Computed values

Formula & Symmetry & Method & m$_{e}$* (∥ ab) [m0] & m$_{e}$* along c [m0] \\
\hline
PbGa$_{2}$Cl$_{2}$F$_{6}$ & P$\bar{3}$m1 & r2SCAN+rVV10 & 0.65 & 2.1 \\